Simulation summary

the fcc Rh(111) / C40 TaSi2(0001) junction, listed from the bottom up, matched at 3:1 surface cells, strained by up to 1.3%, close-packed rows parallel
functional: PBEsol with spin–orbit coupling + Landauer transport
remark: the same calculation in r2SCAN missed its lab check on sharp joins of pure metals; an idealized interface
specific resistance: 2.32 fΩ m²
mean reflection coefficient for electrons arriving from the bottom Rh layer: 88.2 %
mean electron reflection probability for incidence from the upper TaSi2: 27.6 %
Landauer conductance per unit area: 0.2499 ×10¹⁵ S/m²

Σ43 (761)[-111] symmetric tilt grain boundary in fcc Rh
functional: PBEsol + Landauer transport
remark: the same calculation in r2SCAN missed its lab check; a lower structure may exist; may depend on the cell's size
specific resistance: 0.282 fΩ m²
mean electron reflection probability: 39.4 %
Landauer conductance per unit area: 1.396 ×10¹⁵ S/m²

fcc Ir(111) / one sheet of 2H-MoS2 / fcc Ir(111) junction, listed from the bottom up, matched at 4:3:4 surface cells, strained by up to 0.7%, each crystal's close-packed rows turned from the last one's by 30° then 30°, the two leads aligned, taking the sheet's zigzag rows
functional: r2SCAN + Landauer transport
remark: this method missed its lab check on sharp joins of pure metals; an idealized interface
specific resistance: 1.84 fΩ m²
mean electron reflection probability: 77.5 %
Landauer conductance per unit area: 0.4202 ×10¹⁵ S/m²

Σ11 (554)/(-1-18)[1-10] asymmetric tilt grain boundary in fcc Al
functional: PBEsol + Landauer transport
remark: the same calculation in r2SCAN missed its lab check
specific resistance: 0.341 fΩ m²
average probability that an electron coming from the (554) grain is reflected: 32.5 %
average probability that an electron coming from the (-1-18) grain is reflected: 35.2 %
Landauer conductance per unit area: 0.9935 ×10¹⁵ S/m²

fcc copper(111) electrodes sandwiching roughly 10 Å of melt-quenched Ti2ON, mean of 3 small samples, listed from the bottom up, close-packed rows parallel, the two leads aligned
functional: r2SCAN + Landauer transport
remark: this method missed its lab check on sharp joins of pure metals; a learned potential made the glass
specific resistance: 4.43 fΩ m²

asymmetric [110] tilt grain boundary in fcc Cu with misorientation angle 90.0° and boundary planes (-1 1 0)/(0 0 -1)
functional: PBEsol + Landauer transport
remark: the same calculation in r2SCAN missed its lab check
specific resistance: 0.167 fΩ m²
average probability that an electron coming from the (-1 1 0) grain is reflected: 17.9 %
average probability that an electron coming from the (0 0 -1) grain is reflected: 14.1 %
Landauer conductance per unit area: 0.9583 ×10¹⁵ S/m²

(111)/(110) interphase boundary between fcc copper and CsCl-structure OsAl, stack order bottom → top, 12:5 coincidence-lattice match, strained by at most 1.7%, twist angle 5° between consecutive crystals' close-packed rows
functional: PBEsol + Landauer transport
remark: the same calculation in r2SCAN missed its lab check on sharp joins of pure metals; an idealized interface
specific resistance: 1.05 fΩ m²
mean reflection coefficient for electrons arriving from the bottom Cu layer: 51.9 %
mean electron reflection probability for incidence from the upper OsAl: 60.1 %
Landauer conductance per unit area: 0.5356 ×10¹⁵ S/m²

Σ99 (557)[1-10] symmetric tilt grain boundary in rock-salt TiN
functional: LAK + Landauer transport
remark: the same calculation in r2SCAN missed its lab check on pure metals' clean boundaries
specific resistance: 1.01 fΩ m²
mean electron reflection probability: 56.9 %
Landauer conductance per unit area: 0.5658 ×10¹⁵ S/m²

the hcp Ru(0001) / C40 TaSi2(0001) junction, listed from the bottom up, matched at 3:1 surface cells, strained by up to 1%, close-packed rows parallel
functional: LAK + Landauer transport
remark: the same calculation in r2SCAN missed its lab check on sharp joins of pure metals; an idealized interface
specific resistance: 3.40 fΩ m²
mean reflection coefficient for electrons arriving from the bottom Ru layer: 88.5 %
mean electron reflection probability for incidence from the upper TaSi2: 42.6 %
Landauer conductance per unit area: 0.1928 ×10¹⁵ S/m²

bcc Ta(110) / Si-terminated fluorite CoSi2(111) junction, stack order bottom → top, 8:5 coincidence-lattice match, strained by at most 0.8%, twist angle 25° between consecutive crystals' close-packed rows
functional: PBEsol with spin–orbit coupling + Landauer transport
remark: the same calculation in r2SCAN missed its lab check on sharp joins of pure metals; an idealized interface
specific resistance: 1.36 fΩ m²
mean reflection coefficient for electrons arriving from the bottom Ta layer: 74.3 %
mean electron reflection probability for incidence from the upper CoSi2: 46.6 %
Landauer conductance per unit area: 0.4457 ×10¹⁵ S/m²

TiC(001)/Ir(111) (rock-salt/fcc) heterostructure, stack order bottom → top, 11:16 coincidence-lattice match, strained by at most 1%, twist angle 4° between consecutive crystals' close-packed rows
functional: PBEsol + Landauer transport
remark: the same calculation in r2SCAN missed its lab check on sharp joins of pure metals; an idealized interface
specific resistance: 3.40 fΩ m²
mean probability of reflection for electrons arriving from the underlying TiC: 38.5 %
electron reflection coefficient R (mean), top Ir side incidence: 90.1 %
Landauer conductance per unit area: 0.1894 ×10¹⁵ S/m²

Σ3 (112)[1-10] symmetric tilt grain boundary in CsCl-type RhAl
functional: PBEsol + Landauer transport
remark: the same calculation in r2SCAN missed its lab check on pure metals' clean boundaries
specific resistance: 1.86 fΩ m²
mean electron reflection probability: 44.7 %
Landauer conductance per unit area: 0.2410 ×10¹⁵ S/m²